Computed values

Calculations on NaLi2Sb (Fm-3m, #225) with r²SCAN yield a calculated density of 3.34 g/cm^3, an energy above the lowest-energy combination of other phases of -7 meV per atom and a cohesion energy of 2.39 eV per atom.
With r²SCAN, we obtain for LiAlO2 (P63mc) a calculated density of 3.38 g/cm^3, an energy above the lowest-energy combination of other phases of 40 meV per atom and a cohesion energy of 5.64 eV per atom. Experimentally, LiAlO2 (phase not stated) has a density of 2.554 g/cm³.
Calculations on PdP (P63/mmc, #194) with r²SCAN yield a calculated density of 7.33 g/cm^3, an energy above the lowest-energy combination of other phases of 235 meV per atom, a cohesion energy of 4.01 eV per atom and a DOS(EF) of 0.40 per eV per atom.
With r²SCAN, we obtain for Sc2B3H (Cmcm, #63) a calculated density of 3.47 g/cm^3, an energy above the lowest-energy combination of other phases of 84 meV per atom, a cohesion energy of 5.61 eV per atom and a DOS(EF) of 0.22 per eV per atom.
With r2SCAN+rVV10, we obtain for Li2Ge3SiTe5 (P3m1, #156) a calculated density of 5.45 g/cm^3 and a cohesion energy of 3.20 eV per atom.
Calculations on Cs3SbO4 (I-43m) with r2SCAN+rVV10 yield a calculated density of 4.87 g/cm^3, an energy above the lowest-energy combination of other phases of 105 meV per atom and a cohesion energy of 3.73 eV per atom.
Calculations on LiIrIn2 (Fm-3m, #225) with r²SCAN yield a calculated density of 10.47 g/cm^3, an energy above the lowest-energy combination of other phases of -19 meV per atom and a DOS(EF) of 0.35 per eV per atom.
Calculations on La2HgO4 (P-3m1) with r²SCAN yield a calculated density of 6.81 g/cm^3 and an energy above the lowest-energy combination of other phases of -74 meV per atom.